First-principles data

We ran r2SCAN+rVV10 on In7TiAs8S32 (I-4) and found that its shear modulus μ is 11 GPa and its Young's modulus is 29 GPa.

When TmCuAl (P-62m) is calculated with DFT-r2SCAN, the shear modulus μ is 47 GPa and the Young's modulus is 122 GPa.

When Bi6RuO12 (P-1) is calculated with DFT-r2SCAN, the shear modulus μ is 25 GPa and the Young's modulus is 69 GPa.

We ran DFT-r2SCAN on ScB3O6 (Ibam) and found that its shear modulus μ is 74 GPa and its Young's modulus is 193 GPa.